{"compound": "SrCeI4", "space_group": "C2/c", "system": "(11-1) surface, ending in half a plane of I over I", "method": "DFT-r2SCAN", "surface energy per unit area [J m⁻²]": 0.27}
{"compound": "monoclinic CuF₄Zn", "space_group": "C2/c", "system": "(010) surface, outermost layer 4 F, subsurface Zn", "method": "DFT-r2SCAN", "surface energy per unit area [J m⁻²]": 0.35}
{"compound": "tetragonal La₂OSc₂Sn₂", "space_group": "I4/mmm", "system": "(101) surface, outermost layer half a plane of ScO, subsurface La", "method": "DFT-r2SCAN", "surface energy per unit area [J m⁻²]": 1.19}
{"compound": "monoclinic O₈Sr₃Ta₂", "space_group": "C2/c", "system": "(001) surface, outermost layer half a plane of Sr, subsurface O, O, Ta, O, O, Sr, O, O, Ta, O, O, 2 Sr and O", "method": "DFT-r2SCAN", "surface energy per unit area [J m⁻²]": 0.91}
{"compound": "monoclinic Ca₂NiZn", "space_group": "P2₁/m", "system": "(101̄) surface, outermost layer 2 Ca, subsurface Zn", "method": "DFT-r2SCAN", "surface energy per unit area [J m⁻²]": 0.47}
{"compound": "monoclinic zinc phosphorus trisulfide", "space_group": "C2/m", "system": "(010) surface, outermost layer ZnS₂, subsurface P₂S₂", "method": "r2SCAN+rVV10", "surface energy per unit area [J m⁻²]": 0.37}
{"compound": "orthorhombic BO₂TeY", "space_group": "Cmc2₁", "system": "(120) surface, outermost layer Te (out of YTe), subsurface O, B, Y (out of YTe) and O", "method": "DFT-r2SCAN", "surface energy per unit area [J m⁻²]": 0.75}
{"compound": "orthorhombic In₂P₄Sr₃", "space_group": "Pnnm", "system": "(110) surface, outermost layer P, subsurface In, Sr and P", "method": "r2SCAN+rVV10", "surface energy per unit area [J m⁻²]": 0.86}